Calculated properties

## regular near-interface Si–Si bond in SiO₂/Si(001) model 3, 1.6 Å into the Si from interface 1, total charge 0, reaction: Si-Si + NH3 → Si-NH2 + H-Si
HISS results
remark: one path at one site in one model; not checked against measurements
EIS relative to neutral site + NH₃(g): 0.13 eV
transition-state energy relative to the isolated neutral site and gas-phase NH₃: 3.12 eV
EFS − E(site⁰) − E(NH₃, gas): 1.23 eV